Simulation summary

AgSnBi(100) surface [No. 107], slab thickness = 8.4 Å by DFT-HSE06 (remark: doubtful: it includes the strain energy of another functional's geometry) → surface energy 0.46 J/m²